DFT results

With HSE06, we obtain for baria in F-43m a calculated E_gap of 3.6 eV. Experiment gives BaO (Fm-3m) a band gap of 4.2 eV (single crystal).
Calculations on Bi3AuCo in P21/m (biaxially strained by -1% in the (001) plane) with PBEsol yield a calculated E_gap of 0.0 eV.
With DD-r²SCANH, we obtain for TaLaSr2O6 in C2/m (lattice parameters set to Ba2LaTaO6 values) a calculated E_gap of 6.1 eV.
Calculations on ZnAgSc2 in P4/mmm with AM05 yield a calculated E_gap of 0.0 eV.
With PBEsol, we obtain for PtPdTe2O6 in P-1 a calculated E_gap of 0.6 eV.
Calculations on MnK2Cl5Br in I4mm with HSE06 yield a calculated E_gap of 1.6 eV.
With HSE06, we obtain for VCuRh2 in Fm-3m a calculated E_gap of 0.0 eV.
With LDA, we obtain for Al2La2SeS3 in Pm a calculated E_gap of 0.6 eV.
Calculations on NbTa2Si in Ama2 (+1% (010) biaxial strain, out-of-plane dimension fixed) with r2SCAN yield a calculated E_gap of 0.0 eV.
Calculations on ZrHf3N4Se2 in Cm with GW (G0W0@r²SCAN) yield a calculated E_gap of 1.2 eV.
Calculations on CdHg3Se4 in P-43m with HSE06 yield a calculated E_gap of 0.3 eV.
Calculations on SrRu2SiAs in I4mm with PBEsol (remark: doubtful: it relaxed to a cell whose proportions differ from the given one's by over 8%) yield a calculated E_gap of 0.0 eV.